Sr2MgZn7 (space group P-4m2) / DFT (r2SCAN) / resistivity at 300 K (a) 18 μΩ cm / resistivity at 300 K (c) 28 μΩ cm
LaCuSi (space group P6_3/mmc) / HSE06+SOC / undoped Seebeck coefficient (300 K) -13 μV/K / undoped Seebeck coefficient (600 K) -25 μV/K / undoped Seebeck coefficient (900 K) -31 μV/K
gamma-TiCu (space group P4/nmm) / DFT (r2SCAN) / resistivity rise at 300 K 0.38 % per K / resistivity at 77 K 2.3 μΩ cm / resistivity of 8nm wire along best of three axes at 300 K 27 μΩ cm / current weighted mean free path at 300 K 6.3 nm / Drude lifetime at 300 K 14 fs / electronic thermal conductivity by Wiedemann Franz at 300 K 39 W/(m K)
InGaO3 (space group R-3), Ga 2p3/2 core level / hybrid DFT (HSE06) / binding energy from the valence band top 1111.55 eV
ZnSnP2O7 (space group P-1) / DFT (r2SCAN) / highest polar longitudinal frequency 1229 cm-1
BaY2ZnO5 (space group Pnma) / DFT (r2SCAN) / highest phonon frequency 612 cm-1 / highest longitudinal phonon frequency at gamma 603 cm-1 / mean phonon frequency 282 cm-1 / Debye temperature of the mean phonon frequency 542 K / widest phonon gap 0 cm-1 / zero point energy 52.5 meV/atom
MnF3 (space group C2/c), at 300 K / r2SCAN+U / lattice thermal conductivity (a) 4.6 W/(m K) / lattice thermal conductivity (b) 3.3 W/(m K) / lattice thermal conductivity (c) 5.1 W/(m K)
orthorhombic WO3 (space group Pbcn) / DFT (r2SCAN) (remark: has imaginary modes) / most imaginary phonon frequency -24 cm-1 / highest phonon frequency 1077 cm-1
Li4SeO5 (space group C2/c), p-type conduction / r2SCAN+SOC / Seebeck coefficient at 600 K (doping 1e+18 per cm³) 781 μV/K / Seebeck coefficient at 600 K (doping 1e+19 per cm³) 583 μV/K / Seebeck coefficient at 600 K (doping 1e+20 per cm³) 385 μV/K / Seebeck coefficient at 600 K (doping 1e+21 per cm³) 195 μV/K
CuHg2AlTe4 (space group Pmn21) / r2SCAN+rVV10 and r2SCAN (remark: signs depend on the cell's orientation) / piezoelectric stress coefficient (e15) 0.09 C/m² / piezoelectric stress coefficient (e24) 0.07 C/m² / piezoelectric stress coefficient (e31) 0.15 C/m² / piezoelectric stress coefficient (e32) 0.15 C/m² / piezoelectric stress coefficient (e33) -0.09 C/m²
Li3AlSiO5 (space group Pna2_1) / DFT (r2SCAN) / strongest infrared line 833 cm-1 / strongest infrared line's intensity 609 km/mol / total infrared intensity 5746 km/mol / highest polar longitudinal frequency 1096 cm-1
Ta2Co2AlSb (space group I-42d) / DFT (r2SCAN) / rms displacement along one axis at 298 K (Ta) 0.055 Å / rms displacement along one axis at 298 K (Co) 0.057 Å / rms displacement along one axis at 298 K (Al) 0.066 Å / rms displacement along one axis at 298 K (Sb) 0.056 Å
CaPtF6 (space group P-31c), at T = 300 K / DFT (r2SCAN) / lattice thermal conductivity within one 100 nm grain (a) 1.4 W/(m K) / lattice thermal conductivity within one 100 nm grain (b) 1.4 W/(m K) / lattice thermal conductivity within one 100 nm grain (c) 2.8 W/(m K)
LaAg2BiO2Se2 (space group P4mm) / HSE06+SOC / undoped carriers of each sign (600 K) 9.5e+15 per cm³ / undoped carriers of each sign (900 K) 3.6e+17 per cm³
Ag3In(PO4)2 (space group C2/m) / DFT (r2SCAN) / mean electronic permittivity 3.62
Sr2GaSiP (space group P21/m) / r2SCAN+rVV10 / rms displacement at 298 K (Si, a) 0.111 Å / rms displacement at 298 K (Si, b) 0.092 Å / rms displacement at 298 K (Si, c) 0.123 Å / rms displacement at 298 K (P, a) 0.101 Å / rms displacement at 298 K (P, b) 0.101 Å / rms displacement at 298 K (P, c) 0.107 Å